an O vacancy with added 2 F near the interface of amorphous SiO2 on β-Ga2O3(-201), 1.0 Å into the β-Ga2O3 from interface 1; r²SCAN (remark: one site in one model; shallow levels aren't counted); stable charge state q for EF at valence-band maximum of β-Ga2O3: 1 e; most stable charge state q with Fermi level at the conduction-band minimum of β-Ga2O3: 0.00 e